Computed values

- amorphous InGaZnO4 of low density (5.24 g/cm³), O atom (bonded to 1 Ga and 2 Zn; to 2 Ga and 2 Zn without the defect; 1.71 Å from the defect) at an O vacancy (charge 0; the missing O was bonded to 1 Ga and 2 Zn; nearest metals Ga at 1.6 Å, Zn at 1.7 Å, Zn at 2.1 Å, Zn at 2.9 Å and Ga at 3.0 Å): r2SCAN (remark: not checked against measurements; a learned potential made the glass; includes a lasting rearrangement of the glass; with the core hole its sign may differ) O 1s BE shift (initial state only) vs. mean O BE of the defect-free film -0.24 eV, initial-state chemical shift of the O 1s XPS binding energy from the same atom's defect-free value 0.13 eV